{"compound": "hexagonal BN", "system": "C incorporated on the B sublattice neighboring a N monovacancy (C_B–V_N), at the measured lattice, charge +1, spin 1/2, about C2v symmetry, nucleus: B with 3 N at 1.42 to 1.44 Å, 4.59 Å from the atom with the most spin", "method": "HSE06 hybrid DFT", "quadrupole coupling eQVzz/h of ¹¹B [MHz]": 3.90, "field-gradient asymmetry η": 0.12, "net spin on the atom (in its Voronoi cell) [electrons]": 0.001, "net s spin on the atom (in its PAW sphere) [electrons]": 0.001}